Simulation summary

According to r2SCAN+rVV10, Y5SiTe4 (C2/m) has a formation enthalpy of -1.52 eV atom⁻¹.
At the G0W0 with spin-orbit coupling level, CdBeTe2 (Pna21) shows a computed Eg of 2.83 eV.
According to DFT (r2SCAN), a neutral O vacancy in WMoO6 (P3) has a total magnetic moment change ΔM upon vacancy formation of 0.00 μB.
At the r2SCAN+rVV10 level, a NaLiAc2O2Te2(010) slab (Pccm) shows an electron affinity Eea calculated with a semilocal XC functional of 1.43 eV and a semi-local DFT ionization potential (IP) of 4.28 eV.